Calculated properties

compound  space group  system  functional  remark  result
SrFeO6I  P312  (11-20) surface, 10.4 Å film  r2SCAN+rVV10  not the ground state; doubtful: it includes the strain energy of another functional's geometry  E$_{surf}$ 1.07 J m⁻²
trigonal BiSb$_5$Te$_9$  #156  neutral antimony vacancy defect (Vac$_\text{Sb}$) (site 3 of 5), 45-atom simulation cell, with respect to the elemental phases  LDA  doubtful: it includes the strain energy of another functional's geometry  formation energy 2.09 eV
SrCa4O5  C2/m  (010) surface, 6.8 Å film  HISS  -  E$_{vac}$ − E$_{VBM}$ 4.86 eV
D022 MoNi$_3$  -  (100) slab, 7.1-Å-thick slab  PBEsol  -  E$_{surf}$ 2.90 J m⁻²